[r²SCAN] zinc blende iron mononitride, (110) facet, spin-paired calculation: surface energy γ = 1.79 J m-2
[r²SCAN] orthorhombic B2GdRu2 (space group Fddd, no. 70), (010) facet: surface energy γ = 2.12 J m-2
[r²SCAN+rVV10] NbTe3 (space group P21/m), (201) surface: surface energy γ = 0.17 J m-2
[r²SCAN] tetragonal Fe2P2Rb (space group I4/mmm, no. 139), (001) facet, spin-paired calculation: surface energy γ = 0.43 J m-2
[r²SCAN] FeCo7 (space group Fm-3m), (331) surface: surface energy γ = 2.74 J m-2
[r²SCAN] orthorhombic Cr4Si5Zr2 (space group Ibam, no. 72), (110) facet: surface energy γ = 1.81 J m-2
[r²SCAN] monoclinic GeN3P (space group Cc, no. 9), (010) facet: surface energy γ = 1.25 J m-2
[r²SCAN] tetragonal Ba3Bi2O6 (space group I4/mmm, no. 139), (101) facet: surface energy γ = 0.26 J m-2
[r²SCAN] cubic CdW31 (space group Fm-3m, no. 225), (311) facet: surface energy γ = 3.76 J m-2
[r²SCAN] Li2ZnGeO4 (space group Pc), (032) surface (remark: may be polar): surface energy γ = 0.97 J m-2
[r²SCAN] ScNiCu (space group Imma), (103) surface, no spin: surface energy γ = 1.74 J m-2
[r²SCAN] MgPtIn (space group F-43m), (331) surface: surface energy γ = 1.00 J m-2
[r²SCAN] Mn2Ru3Al4 (space group P-3m1), (10-11) surface: surface energy γ = 1.91 J m-2
[r²SCAN] monoclinic Ba2FNbO9P2 (space group P21, no. 4), (10-1) facet: surface energy γ = 0.54 J m-2
[r²SCAN] monoclinic niobium diphosphide (space group C2/m, no. 12), (20-1) facet: surface energy γ = 1.49 J m-2
[r²SCAN+rVV10] monoclinic Bi4Pb5 (space group C2/m, no. 12), (021) facet (remark: perhaps lowered by a distortion): surface energy γ = 0.44 J m-2